{"formula": "triclinic C6H6N2O2Te", "sg": "P-1, no. 2", "case": "ε_biax = -2% in the (001) plane", "xc": "DD-r2SCANH", "computed band-gap energy [eV]": 4.09}
{"formula": "rhombohedral Pd6Se", "sg": "R-3m, no. 166", "case": "-1% [1-100] uniaxial strain", "xc": "GFN1-xTB (tight binding)", "V/N [Å³/atom]": 15.7}
{"formula": "orthorhombic BaCu2TiS4", "sg": "I222, no. 23", "case": "under 4.5 GPa", "xc": "DFT-HSE06", "computed band-gap energy [eV]": 1.33}
{"formula": "Ag4PbBi", "sg": "F-43m", "xc": "TM", "density of states within about 0.2 eV of the Fermi energy [states/eV per atom]": 0.377}